crystal & space group & theory & remark & calculated band gap [eV] \\
\hline
CuNdP$_{2}$Zn & P3m1 & GGA-PBE & 4f levels left out & 0.00 \\
TaOCl$_{2}$ (tantalum oxide dichloride) & C2/m & HSE06 hybrid DFT & - & 1.82 \\
LiNSr & P4$_{2}$/mmc & HSE06 with spin-orbit coupling & - & 1.14 \\
AuC$_{2}$Rb & P4/mmm & r2SCAN meta-GGA & - & 2.23 \\